At the DFT-r2SCAN level, an O atom (bonded to 1 In, 1 Ga and 1 Zn; 2.77 Å from the defect) at an O vacancy holding one H (charge -1; as H on metal; the missing O was bonded to 2 In, 1 Ga and 1 Zn; nearest metals Zn at 1.8 Å, In at 1.8 Å, Ga at 1.9 Å, In at 2.7 Å and Ga at 3.3 Å) in a-InGaZnO4 (cooling rate 270 K/ps) (remark: not checked against measurements; a learned potential made the glass; it may ionize in a larger cell; metals trap two of the electrons, and in HSE06 such forms are almost never as stable as charge +1; includes a lasting rearrangement of the glass; without the cell's charged background, about 0.2 eV higher per unit of positive charge; with the core hole its sign may differ) shows an initial-state chemical shift of the O 1s binding energy from its mean in the defect-free film of 0.03 eV and an O 1s binding energy shift in the initial-state approximation, relative to the same atom without the defect of 0.08 eV.
According to DFT-r2SCAN, an O atom (neighbours Zn at 1.94 Å (which has 3 O), Zn at 1.96 Å (4 O), Zn at 2.11 Å (4 O), Zn at 2.26 Å (4 O); 2.72 Å from the defect) at an O vacancy (charge 0; the missing O was bonded to 1 In, 1 Ga and 2 Zn; nearest metals Ga at 1.7 Å, Zn at 1.7 Å, In at 1.8 Å, Zn at 2.3 Å and In at 3.4 Å) in amorphous multicomponent oxide with In, Ga and Zn cations in a mole ratio of 1:1:2 (remark: not checked against measurements; a learned potential made the glass; with the core hole its sign may differ) has an initial-state chemical shift of the O 1s binding energy from its mean in the defect-free film of 0.22 eV and an O 1s binding energy shift in the initial-state approximation, relative to the same atom without the defect of 0.25 eV.